With LAK on r2SCAN geometries, we obtain for an In atom (bonded to 5 O; to 6 O without the defect; 2.74 Å from the defect) at an O vacancy holding one H (charge -1; as H on metal; the missing O was bonded to 4 In; nearest metals In at 1.9 Å, In at 2.0 Å, In at 2.5 Å, In at 2.7 Å and Ga at 3.6 Å) in amorphous InGaZnO4 of low density (5.53 g/cm³) (remark: such values missed their lab check, which had only other elements; a learned potential made the glass; metals trap two of the electrons, and in HSE06 such forms are almost never as stable as charge +1; includes a lasting rearrangement of the glass) an indium-115 quadrupolar coupling C_Q of 220 MHz.